DFT results

With LAK on r2SCAN geometries, we obtain for an O atom (bonded to 4 In; 2.95 Å from the defect) at an O vacancy with one H 3.4 Å away (charge -1; as H on metal; the missing O was bonded to 2 In, 1 Ga and 1 Zn; the metals nearest to the vacant site are In at 1.9 Å, In at 1.9 Å, In at 2.5 Å, Zn at 2.5 Å and Ga at 3.3 Å) in amorphous In-Ga-Zn-O (In:Ga:Zn = 3:1:1) (remark: such values missed their lab check; a learned potential made the glass; metals trap two of the electrons, and in HSE06 such forms are almost never as stable as charge +1) a ¹⁷O QCC (C_Q) of 1.52 MHz. With HSE06 on r2SCAN geometries, we obtain for an In atom (bonded to 5 O and 1 H; to 6 O without the defect; 1.87 Å from the defect) at an O vacancy holding one H (charge +1; as H on metal; the missing O was bonded to 3 In; nearest metals In at 1.7 Å, In at 2.0 Å, In at 3.3 Å, Zn at 3.5 Å and In at 3.6 Å) in a-InZnO (In:Zn = 2:1) (remark: such values missed their lab check, which had only other elements; a learned potential made the glass; includes a lasting rearrangement of the glass) a C_Q(¹¹⁵In) of -72 MHz. Calculations on the band of the C-C stretch of CH3 bonded to C (mixed with the rock of CH3 bonded to C; the 2nd highest in wavenumber of 4 such; one mode per cell) at the reacting site before the step O-SiH2(NHtBu)* + H2O → O-SiH2(OH)* + tBuNH2 (earlier: SiH2(NHtBu)2 binds at O-H and loses NHtBu as tBuNH2) on amorphous InGaZnO4 with 6.9 OH per nm² (1.2 nm² cell) with DFT (PBEsol) (remark: such values missed their lab check in r2SCAN+rVV10; one small patch, and a learned potential made the glass) yield a harmonic normal-mode frequency of 888 cm⁻¹. With PBEsol ΔSCF on r2SCAN geometries, we obtain for a Pt atom (bonded to 1 H at 1.76 Å and 9 Pt at 2.73 to 2.86 Å; bonded to the added H; 2.0 Å into the electrode from the electrode's outer plane) at interstitial H (3.8 Å into the electrode from the electrode's outer plane) in a stack of m-HfO<sub>2</sub>(010) between Pt(111) electrodes (remark: atoms' shifts narrowly missed their lab check; one small model of the interface; a lower structure may be missing) a ΔBE (Pt 4f, same atom, with defect minus without) of 0.08 eV, a Pt 4f initial-state shift referenced to the same atom without the defect of -0.05 eV and a final-state contribution to the Pt 4f core-level shift relative to the same atom without the defect of 0.13 eV. Calculations on the reaction CH3CH2I* → C2H5* + I* on Ir(111) precovered with 1.9 (MeCp) per nm² (1.61 nm² cell) with harmonic transition-state theory on r2SCAN+rVV10//rev-vdW-DF2 (remark: the same calculation in rev-vdW-DF2 missed its lab check on clean surfaces' barriers; further bonds break past the saddle) yield a log10 of the rate constant of the forward reaction in s⁻¹ at 200 °C of 9.8, a log10 of the rate constant of the forward reaction in s⁻¹ at 300 °C of 10.4, a log10 of the rate constant of the forward reaction in s⁻¹ at 400 °C of 10.7 and a log10 of the reverse rate coefficient in s⁻¹ per surface site at 300 °C, for unit coverages of the reacting species of -1.9. With transition-state theory on rev-vdW-DF2//r2SCAN+rVV10, we obtain for the reaction O-H* + ZnMe2 → O-ZnMe* + CH4 (first ligand exchange) on (-111) surface of monoclinic HfO<sub>2</sub>, hydroxylated with 2.3 terminal and 2.3 bridging OH per nm² (cell area 1.31 nm²) (remark: r2SCAN+rVV10 missed its lab check on barriers; the reference surface relaxed to a lower form) a log10 of the reaction rate per free site (s⁻¹) from the gas phase at 1 Torr and 100 °C of 2.1, a log10 of the reaction rate per free site (s⁻¹) from the gas phase at 1 Torr and 200 °C of 1.8, a log10 of the reaction rate per free site (s⁻¹) from the gas phase at 1 Torr and 300 °C of 1.7, a log10 of the reaction rate per free site (s⁻¹) from the gas phase at 1 Torr and 400 °C of 1.6, a log10(k/s⁻¹) from the adsorbed state at 100 °C of 3.5 and a log10(k/s⁻¹) from the adsorbed state at 200 °C of 5.7. Calculations on the reaction PtF6(g) + 3 CH3CH2OH(g) → Pt(s) + 3 CH3CHO(g) + 6 HF(g) with RPBE//rev-vdW-DF2 (remark: this method missed its lab check, putting depositions too far uphill) yield an electronic energy change of the reaction, ΔE of -6.25 eV, a reaction free energy ΔG(T = 200 °C, p<sub>i</sub> = 1 bar for each gas) of -10.11 eV, a reaction free energy ΔG(T = 300 °C, p<sub>i</sub> = 1 bar for each gas) of -10.83 eV and a reaction free energy ΔG(T = 400 °C, p<sub>i</sub> = 1 bar for each gas) of -11.55 eV. Calculations on a single Rh adatom at a densely packed step edge of V(110) with DFT (PBEsol) (remark: the adatom is metastable, as it's lower once it enters or rearranges the surface) yield a shortest distance to an V atom at the bottom of the step of 2.32 angstrom, a Bader charge at the step's foot of -1.05 e and an unsigned Hirshfeld atomic spin moment at the foot of the step of 0.00 μ_B. With PBEsol ΔSCF on r2SCAN+rVV10 geometries, we obtain for a Cl atom (in ClOP; bonded to P) of the adsorbed product of the step O-H* + O-POCl2* → (O)2POCl* + HCl (earlier: POCl3 binds at O-H and loses Cl as HCl) on amorphous SiO2 with 4.1 OH per nm² (coverage 0.69 per nm²) (remark: its lab check passed, but had no case like this; one small patch, and a learned potential made the glass; the surface is metastable, as it has a lower form; the product may have lower forms) an E<sub>B</sub>(Cl 2p3/2) (adsorbate-free surface E<sub>vac</sub> = 0, calibrated to one experimental line) of 206.54 eV. With r2SCAN+rVV10, we obtain for a lone Si ad-atom on Au(100) an adatom–Au bond length (shortest) at the most stable site of 2.41 angstrom, an adatom z coordinate at its ground-state site, with the clean surface's topmost atom at z = 0 of 1.06 angstrom, a Bader charge at the preferred adsorption site of 1.01 e and an adatom local spin magnetic moment, magnitude, by Hirshfeld analysis at the energetically most favorable site of 0.00 μ_B. With r2SCAN meta-GGA, we obtain for a free-standing (110) nanofilm (thickness 2.94 nm) of tetragonal MoSi<sub>2</sub> [I4/mmm] (13 layers of atoms, upper face decorated with ordered oxygen adatoms at an areal density of 5.6 nm⁻²) (remark: not checked against measurements) an adsorption energy per O atom relative to ½ O<sub>2</sub> (negative = bound, no ZPE) of -3.21 eV. With DD-PBE0 on HSE06 geometries, we obtain for Bi on Si's site next to a vacancy of Si in diamond cubic Si [Fd-3m] (charge -1, spin 1, about C3v symmetry, nucleus: Si with 3 Si at 2.34 to 2.36 Å, with the most spin, mean of 3 alike) (remark: the isotropic part lacks core polarization) an isotropic HFCC of ²⁹Si of -150 MHz and an anisotropic part b of the silicon-29 hyperfine interaction (where A∥ = a + 2b) of -16.8 MHz. With ωB97M-V/SMD//B3LYP-D4, we obtain for the first intermediate in the aqueous cleavage of the Ge-O bond of Ge(OGeH3)(OH)2-OGeH3 (a cluster model of GeO2) by HF with H3O⁺ (3 further explicit waters, etchant at 1 mol/L, its parts already together, associative path; at this point: adduct) a Wiberg bond order (WBO) of the germanium–oxygen bond to the leaving group of 0.74, a charge of the central Ge in Knizia's intrinsic atomic orbital scheme of 1.76 e, a leaving O atom charge (IAO) of -0.92 e and a Wiberg index of the Ge–F bond just formed of 0.48. With HISS, we obtain for a vacancy of Be in wurtzite BeO [P63mc] (net spin 3 μB at charge +1 and 2 μB at charge 0) (remark: the carrier changes its orbital on the way; the carrier moves to other atoms on the way, and a lower barrier may exist; such barriers missed their lab check, and real ones can be far lower) a classical barrier for hole capture at charge state 0 (configuration-coordinate diagram) of 0.07 eV and a Marcus-theory energy barrier to hole capture, initial charge 0 of 0.03 eV. Calculations on the gas-phase protolysis Ti(N(CH3)2)4 + (CH3)3CNH2 → Ti((CH3)3CNH)(N(CH3)2)3 + HN(CH3)2 with ωB97X-D3(BJ) yield a length of the first reactant's titanium–nitrogen bond undergoing reaction of 1.90 angstrom, a Ti-N Mayer BO (reacting bond, reactant 1) of 0.96, a Hirshfeld stockholder charge of the first reactant's titanium atom of 0.51 e, an internuclear distance of the reacting H–N bond in the second reactant of 1.02 angstrom and a MBO(H–N) for the reacting bond in the second reactant of 0.99. With TASK on r2SCAN geometries, we obtain for InGaZnO<sub>4</sub>:Re (R3m, 11.1% substitution on the In site, [Re] = 1.4×10²¹ cm⁻³) (layered Ga/Zn ordering, periodically repeated neutral impurities, r2SCAN lattice of the pure host crystal, spin-orbit coupling not included) (remark: not checked against measurements) an E<sub>V</sub>(doped) − E<sub>V</sub>(undoped) with the host cores aligned of 0.003 eV, a Bloch spectral weight of the VB edge of 97 %, a Re contribution to the valence band maximum of 0.2 %, a VB edge exchange splitting (minority spin minus majority spin) of 0.006 eV, a host-core-aligned shift of the conduction band minimum (CBM) with doping of -0.015 eV and a fraction of spectral weight preserved at the conduction band edge of 99 %.